Task: estimate the r2SCAN+rVV10 result for a Pca2_1 Hf0.5Zr0.5O2(111) ferroelectric capacitor with Pt(111) electrodes under short-circuit boundary conditions (6 cation planes thick, ordered alloy, fcc Pt strained to fit the film, abrupt single-domain model, polarization counted from cubic fluorite, with Al in place of all the outermost cations and 1/2 O removed for each outermost cation at its top interface) (remark: not checked against measurements; an electrode reconstructed).
Answer: ΦBn(P↑) − ΦBn(P↓), averaged over both interfaces 0.30 eV and voltage on the top electrode that equalizes the depths of the two ferroelectric wells, to first order -0.20 V

Q: What does r2SCAN with semicore states give for a Zn atom (bonded to 4 O at 1.89 to 2.11 Å) in amorphous Ga-Zn oxide (Ga:Zn = 1:5) (defect-free, quenched sample 6) (remark: such values missed their lab check; a learned potential made the glass)?
A: The ⁶⁷Zn C_Q is 44.0 MHz.

Q: What does rev-vdW-DF2 on r2SCAN+rVV10 geometries give for the reaction Si-Si + H2 → Si-H + H-Si of one molecule with one Si-Si bond in silicon-rich hydrogenated amorphous silicon nitride (SiN:H) with 13% H (modelled as Si52N56H16) (at one 2.26 Å bond picked for a low transition state, with the attacked Si bonded to 3 N and 1 Si, and the leaving Si to 3 N and 1 Si at angles of 96°, 109° and 122° to the bond) (remark: barely checked against measurements; the glass is a bond-switching model; probably about 0.2 eV too low, to judge by coupled cluster on molecules; a higher saddle may lie on the way)?
A: The barrier height ΔE‡ relative to the infinitely separated molecule and glass is 1.75 eV and the ETS − E(lowest state of the molecule beside the bond) is 1.91 eV.

Q: What does rev-vdW-DF2 give for an ordered monolayer of the carboxylic acid C8H8O2 (R-COOH → RCOO* + H*, R = benzyl, H* on a surface anion) on adsorbate-free monoclinic ZrO2(-111) surface (areal density 2.25 nm⁻², 1-molecule supercell) (remark: this kind of calculation missed its lab check; such tilts were far too large)?
A: The polar angle of the tail axis measured from the substrate normal is 90 deg.

Q: What does HISS give for V_Ga + H near the Al2O3/GaN(0001) interface (at a depth of 3.4 Å in GaN, measured from interface 1 between its Ga face (0001) and Al2O3) (remark: one site in one model; the defect moves or rebonds away from this site; includes a wider rearrangement of the stack; an unsure charge correction; not checked against measurements)?
A: The binding energy (BE) relative to gas-phase atomic H (EF − E_VBM = 0 in GaN, positive means bound) is 4.75 eV.

Q: What does optB88-vdW//rev-vdW-DF2 give for the surface reaction MoOCl4_ad → MoCl4_ad + O_ad on Si-terminated MoSi2(112) (tetragonal phase) in the presence of 6.5 coadsorbed Cl per nm² (surface cell area 1.24 nm²) (remark: the same calculation in rev-vdW-DF2 missed its lab check on clean surfaces' barriers; the surface itself rearranges; the layer rearranges into a higher form than its reference, and a lower one may exist; may include a further rebuilding of the surface; the barrier may be far too high, as the top wasn't joined to the reactant; any barrier to entering the layer is left out; no saddle, as the path falls straight to the products)?
A: The barrier along the proposed path, relative to the gas-phase reactant is -0.70 eV.

Task: estimate the rev-vdW-DF2 result for the band of the symmetric Zn-C stretch of CH3 bonded to two Zn (one mode per cell) at the reacting site after the step AlMe2* → AlMe* + Me* (earlier: AlMe3 monomer dissociates at its bond to Me) on bare amorphous InGaZnO4 (1.2 nm² cell) (remark: one small patch, and a learned potential made the glass; the product may have lower forms).
Answer: mean internuclear distance r of the bonds taking part in the stretch 2.073 Å

Task: estimate the r2SCAN ΔSCF on r2SCAN+rVV10 geometries result for a surface Si atom (bonded to Si and Ge, and to 2 O of the adsorbate; 0.4 Å below the adsorbate-free surface's top heavy atom) beside reacted H2O2 (split into OH (on Ge and Si) and OH (on Si)) on clean Si0.5Ge0.5(100)-p(2×2) with buckled dimers (surface coverage 0.82 nm⁻²) (remark: one random arrangement of the alloy; other products may be lower).
Answer: binding energy Eb of the silicon 2p3/2 level with respect to the vacuum level of the surface without adsorbates (calibrated to one measured line) 106.02 eV, Si 2p3/2 chemical shift referenced to the substrate's own Si 2p3/2 line 1.81 eV, Si 2p3/2 BE shift from the substrate line (initial-state part only) 1.08 eV and final-state component of the Si 2p3/2 CLS (referenced to the substrate line) 0.73 eV

Task: estimate the HSE06 ΔSCF on r2SCAN geometries result for a Ga atom (with a share of the trapped electrons; neighbours O at 1.84, 1.84 and 1.89 Å; nearest metal In at 2.74 Å; 1.67 Å from the defect) at an O vacancy with one H 3.6 Å away (charge -1; as H on metal; the missing O was bonded to 3 In; the metals nearest to the vacant site are Ga at 1.7 Å, In at 1.7 Å, In at 2.3 Å, In at 3.1 Å and In at 3.1 Å) in amorphous phase of In-Ga-Zn-O with 3:1:1 cation stoichiometry (remark: not checked against measurements; a learned potential made the glass; it may ionize in a larger cell; metals trap two of the electrons, and in HSE06 such forms are almost never as stable as charge +1; without the cell's charged background, about 0.2 eV higher per unit of positive charge).
Answer: Ga 2p BE shift vs. mean Ga BE of the defect-free film -0.71 eV

Q: What does r2SCAN give for an added Rh atom in borophosphosilicate glass, 3 B + 2 P per 14 Si (charge state +3, EF at midgap, averaged over the lowest-energy site of each cell) (remark: not checked against measurements; the glass is a bond-switching model)?
A: The incorporation energy with respect to bulk Rh is 9.26 eV and the formation energy with μ_Rh set to the energy of an isolated Rh atom is 3.85 eV.

Task: estimate the HSE06 result for the Mo interstitial in C-type Sc2O3 (chemical potentials referenced to the elemental phases) (remark: a lower state may be missing; an unsure finite-size correction; a hybrid suits this metal reservoir poorly; not checked against measurements).
Answer: formation energy at the VBM for charge state +6 -8.81 eV

Q: What does HSE06-D3(BJ)//r2SCAN+rVV10 with a CCSD(T) cluster correction give for the reaction O-H* + SiH2(NMe2)2 → O-SiH2(NMe2)* + HNMe2 (first ligand exchange) on (101) surface of α-cristobalite SiO2 with 4.9 Q³ silanols per nm² (1.63 nm² supercell) (remark: not checked against measurements)?
A: The ΔE_ads of the pre-reaction complex (negative when bound) is -0.91 eV.

Q: What does HSE06 give for interstitial hydrogen near the SiO2-on-Si0.5Ge0.5(001) interface, Si0.5Ge0.5 strained to Si (d = 0.6 Å from interface 1 into a-SiO2, bonding: 2 Si (q = +1), 1 Si (q = -1)) (remark: one site in one model; a metastable level; its rebonding leaves an atom further out short of a bond; this method missed its lab check)?
A: The defect level above the Si0.5Ge0.5 VBM for a change of charge from 0 to -1 with atoms frozen in the initial-state geometry is 0.48 eV, the lattice relaxation energy following the vertical 0 → -1 transition is 0.39 eV and the mass-weighted atomic displacement on charge capture or emission, ΔQ (0/-1) is 3.7 amu^½ Å.

Task: estimate the r2SCAN result for Mn-segregated Cu(111)/Mo(110) coincidence interface (A = 1.11 nm² per solute, coincidence lattice of 10:8 surface meshes, azimuthal rotation 5.3°, Mo strained by 0.3% and -1.7%) (remark: not checked against measurements; an idealized interface, with no sites tried inside the Mo; the conductor would break within itself first).
Answer: E_seg^FS (solute on the Mo fracture surface vs. substitutional in bulk Cu, negative if bound) 0.14 eV

Task: estimate the ωB97X-D3(BJ) result for gaseous PtH(GeH3)(CH3)2(CO) (remark: a species has a lower, rearranged form).
Answer: μ_tot 1.58 D

Task: estimate the HISS result for near-interfacial O_i defect in an a-HfO2/a-In2O3 stack (6.8 Å from interface 1 in a-In2O3, coordinated by 1 In and 2 O in the +2 charge state and by 4 In in the -2 charge state) (remark: one site in one model; a metastable level in HSE06; the defect moves or rebonds away from this site; the same calculation in HSE06 missed its lab check).
Answer: thermodynamic transition level ε(+1/0) relative to the valence band maximum of amorphous In2O3 1.57 eV

Task: estimate the r2SCAN result for Ru on the Si site at the tetragonal MoSi2(110)/Si-terminated 3C-SiC(111) coincidence interface (solute in place of Si, 0.6 Å away from the interface plane, areal density one solute per 0.71 nm², 4:9 cell matching, rotation angle 0.1°, SiC in-plane strains of -2% and -2.3%) (remark: not checked against measurements; an idealized interface, with no sites tried inside the SiC; may not be fully relaxed).
Answer: ΔE_seg from a substitutional site in bulk MoSi2 (negative = attractive) -2.73 eV

Task: estimate the r2SCAN result for a Cd atom occupying a N lattice site in MoN (Pnma, no. 62) (remark: not checked against measurements; the perfect host can distort, which makes this less sure).
Answer: E_sol(Cd) vs. bulk Cd and N2 9.11 eV

Q: What does rev-vdW-DF2 give for the band of the symmetric N-H stretch of NH2 bonded to Si (one mode per cell) at the reacting site before the step N-H* + N-HfCl3* → (N)2HfCl2* + HCl (earlier: HfCl4 binds at N-H and loses Cl as HCl) on β-Si3N4(0001) with 6.0 NH2 and 6.0 NH per nm² (1.5 nm² cell) (remark: such values missed their lab check in r2SCAN+rVV10)?
A: The harmonic vibrational wavenumber ν̃ is 3437 cm⁻¹.

Q: What does r2SCAN give for F on S's site at the intrinsic stacking fault on (111) in ZnS (F-43m) (charge +1)?
A: The Q_Bader(F), site nearest the fault plane is -0.80 e, the nearest-neighbour distance of F at the site closest to the fault plane is 2.189 Å, the fluorine Bader net charge away from the fault (bulk-like site) is -0.80 e and the shortest bond length of F in the bulk-like region away from the fault is 2.052 Å.

Task: estimate the result of a mean-field microkinetic model on RPBE//rev-vdW-DF2 (worse than guessing on published processes) for the thermal ALD cycle Ru(dmbd)(CO)3 / purge / NH3 / purge for Ru on Ru(10-11) (doses: 10 Pa for 2 s then 100 Pa for 10 s, with 5 s purges, dmbd: 2,3-dimethylbutadiene) (remark: this model missed its lab check; the precursor already loosens a ligand as it lands; the model has no sink for the precursor's carbon, so any that stays limits growth; no growth of Ru, with solid C favoured; that may be false, as this functional puts deposition too far uphill).
Answer: net Ru atom uptake per ALD cycle at 100 °C 0.00 atoms/nm², net Ru atom uptake per ALD cycle at 200 °C 0.00 atoms/nm² and net Ru atom uptake per ALD cycle at 300 °C 0.00 atoms/nm²

Q: What does HSE06 on r2SCAN geometries give for Sn-substituted AlP (F-43m, 3.12% Sn occupancy on the Al site, 7.6×10²⁰ cm⁻³) (periodic neutral impurities, r2SCAN lattice of the undoped host, spin-orbit coupling neglected) (remark: this method missed its lab check)?
A: The Fermi level with the valence band maximum set to zero is 2.601 eV, the optical (conductivity) effective mass of electrons is 0.415 m0 and the unscreened plasma energy ħω_p is 1.59 eV.

Task: estimate the HSE06 result for a defect pair of a N atom occupying an O lattice site and an Al monovacancy in theta-Al2O3 (charge -2, spin 1, on the Al site with 4 O at a mean 1.77 Å and the O site with 3 Al at a mean 1.83 Å, about Cs symmetry).
Answer: total aluminum spin population 0.02 electrons, total nitrogen spin population 1.75 electrons and total oxygen spin population 0.22 electrons

Q: What does optB86b-vdW on r2SCAN geometries give for Ir on Hf's site in HfB2 (P6/mmm) (remark: not checked against measurements; may not be converged with the cell's size)?
A: The solution energy of Ir relative to bulk Ir and bulk Hf is 5.51 eV.